DFT (LDA) run on In2La [No. 194] finished: energy of formation = -0.57 eV per atom
DFT (PBE) run on Al3BN4 [P-43m] finished: energy of formation = -1.13 eV per atom
DFT (PBEsol) run on NbVN2 [No. 187] finished: energy of formation = -1.23 eV per atom
TPSS run on ordered Ta0.5Nb0.5W [No. 47] (remark: doubtful: it includes the strain energy of another functional's geometry) finished: energy of formation = -0.04 eV per atom
DFT (PBE) run on alpha-GeTe [R3m] finished: energy of formation = -0.10 eV per atom [experimental value: formation enthalpy -7.8 kcal/mol (298 K)]
PET-OMAD-S (machine-learned potential) run on InB3N4 [P-43m] finished: energy of formation = -0.34 eV per atom
DFT (LDA) run on ordered Hf0.25Zr0.75C [No. 221] (remark: doubtful: it includes the strain energy of another functional's geometry) finished: energy of formation = -0.99 eV per atom
DFT (PBEsol) run on ordered Sr0.25Ca0.75Te [No. 221] finished: energy of formation = -1.66 eV per atom
DFT (r2SCAN) run on AlRuN2 [No. 115] (remark: doubtful: it includes the strain energy of another functional's geometry) finished: energy of formation = -0.42 eV per atom
DFT (PBEsol) run on ordered Ta0.5Nb0.5C [No. 187] finished: energy of formation = -0.23 eV per atom
MACE-MPA-0 (machine-learned potential) run on InB2N2P [No. 119] (remark: doubtful: it relaxed to a cell whose proportions differ from the given one's by over 8%) finished: energy of formation = -0.10 eV per atom
DFT (PBEsol) run on MgCdZnTe3 [P3m1] finished: energy of formation = -0.51 eV per atom
DFT (r2SCAN) run on MgZn3Te4 [I-42m] (remark: doubtful: it includes the strain energy of another functional's geometry) finished: energy of formation = -0.68 eV per atom
DFT (LDA) run on GaLiGe [No. 186] finished: energy of formation = -0.33 eV per atom
BLYP run on D019 Ti3Sn [P63/mmc] (remark: doubtful: it includes the strain energy of another functional's geometry) finished: energy of formation = -0.14 eV per atom
PET-OMat-S (machine-learned potential) run on LiKTe [No. 129] finished: energy of formation = -1.09 eV per atom
DFT (LDA) run on InSc2YN4 [No. 65] (remark: doubtful: it includes the strain energy of another functional's geometry) finished: energy of formation = -1.60 eV per atom
PET-MAD-S 1.6 (machine-learned potential) run on W7Mo [P-4m2] finished: energy of formation = 0.11 eV per atom
LDA+SOC run on ScLa3N [No. 221] (remark: doubtful: it includes the strain energy of another functional's geometry) finished: energy of formation = -0.60 eV per atom
DFT (PBEsol) run on Zn2MgS2Se [No. 119] finished: energy of formation = -0.95 eV per atom
MACE-MPA-0 (machine-learned potential) run on CsCl-type AuMg finished: energy of formation = -0.61 eV per atom
DFT (PBE) run on Ge3C [No. 115] finished: energy of formation = 0.53 eV per atom
r2SCAN+SOC run on ordered Ta0.5Nb0.5N [No. 25] finished: energy of formation = -1.34 eV per atom
DFT (LDA) run on AlNaSi [No. 129] finished: energy of formation = -0.11 eV per atom